{"compound": "Ga5 La1 Pd1", "space_group": "P4/mmm", "system": "strontium replacing lanthanum (Sr_La), substitution level 1/4", "method": "r2SCAN", "unit-cell parameter a [Å]": 4.453, "length of lattice vector c [Å]": 7.014, "average distance from the dopant site to its 14 nearest neighbors [Å]": 3.170, "ΔV/V (per-atom volumes) [%]": 0.166}